N substituting for O, with F added, near the a-SiO2/a-InGaZnO4 interface, 1.3 Å into the a-InGaZnO4 from interface 1; TASK (remark: one site in one model; the glass itself may hold the carrier; includes a wider rearrangement of the stack; an unsure charge correction; its depth differs with its charge; the same calculation in HSE06 missed its lab check); (+4/+2) charge transition level above the VBM of amorphous InGaZnO4 0.99 eV; (+2/-1) charge transition level above the VBM of amorphous InGaZnO4 1.55 eV; (+2/-2) charge transition level above the VBM of amorphous InGaZnO4 1.56 eV